Simulation summary

Cs$_{2}$F$_{5}$ORbV (space group I4mm) by r²SCAN+U -> nearest-neighbour bond length d(V–O) 1.64 Å, nearest-neighbour bond length d(V–F) 1.94 Å, nearest-neighbour bond length d(Rb–F) 2.66 Å, nearest-neighbour bond length d(Cs–F) 3.20 Å